| Formula | Space group | Case | Method | Remark | Result |
|---|---|---|---|---|---|
| 4H-carborundum | - | cobalt interstitial (Co$_{i}$), 4H polytype, charge +1, spin 1, about C3v symmetry, nucleus: Co with 6 C at 2.12 to 2.29 Å and 6 Si at 2.12 to 2.53 Å, part of the defect and with the most spin | r2SCAN on HSE06 geometries | not checked against measurements | quadrupole coupling eQVzz/h of ⁵⁹Co -6.31 MHz |
| bixbyite diindium trioxide | - | cobalt at the indium position (CoIn), charge 0, spin 2, on the In site with 6 O at a mean 2.18 Å, about S6 symmetry, nucleus: Co with 6 O at 2.06 to 2.08 Å, part of the defect and with the most spin | r2SCAN on HSE06 geometries | not checked against measurements | quadrupole coupling eQVzz/h of ⁵⁹Co -158 MHz |
| m-hafnium(IV) oxide | - | cobalt at the hafnium position (CoHf), charge -2, spin 3/2, about C1 symmetry, nucleus: Co with 6 O at 2.06 to 2.29 Å, part of the defect and with the most spin | HSE06 | not checked against measurements | quadrupole coupling eQVzz/h of ⁵⁹Co 64.4 MHz; field-gradient asymmetry η 0.82 |
| beta-Ga2O3 | C2/m | Co on Ga's site, charge +1, spin 1/2, on the Ga site with 6 O at a mean 2.00 Å, about Cs symmetry, nucleus: Co with 6 O at 1.84 to 1.95 Å, part of the defect and with the most spin | DD-PBE0 on HSE06 geometries | not checked against measurements | quadrupole coupling eQVzz/h of ⁵⁹Co -130 MHz |
| gallium mononitride | - | cobalt interstitial (Co$_{i}$), charge +2, spin 3/2, about C3v symmetry, nucleus: Co with 3 N at 2.04 Å and 6 Ga at 2.32 to 2.58 Å, part of the defect and with the most spin | DD-PBE0 on HSE06 geometries | not checked against measurements | quadrupole coupling eQVzz/h of ⁵⁹Co 104 MHz |
| indium gallium zinc oxide | #10 | cobalt at the gallium position (CoGa), Ga and Zn ordered in rows, charge 0, spin 2, about Cs symmetry, nucleus: Co with 5 O at 1.87 to 2.16 Å, part of the defect and with the most spin | DD-PBE0 on HSE06 geometries | not checked against measurements | quadrupole coupling eQVzz/h of ⁵⁹Co 181 MHz |
| elemental silicon | - | pair made of aluminum on a lattice site and the cobalt interstitial (Al$_{Si}$–Co$_{i}$), charge 0, spin 1, about C3v symmetry, nucleus: Co with 1 Al at 2.42 Å and 9 Si at 2.47 to 2.77 Å, part of the defect and with the most spin | r2SCAN on HSE06 geometries | not checked against measurements | quadrupole coupling eQVzz/h of ⁵⁹Co 7.21 MHz |